a-Ni0.50Si0.50/Si (contact sample 4, dopant: Al_Si, plane 3, site 3, NN: 4 Si) by HSE06 + spin-orbit coupling -> E_seg relative to the bulk -0.37 eV, change in electron Schottky barrier height 0.428 eV